First-principles data

r²SCAN gives the lithium magnesium palladium hydride LiMgPdH6 in #216 a H s partial density of states at the Fermi level of 0.104 per eV per atom of any kind.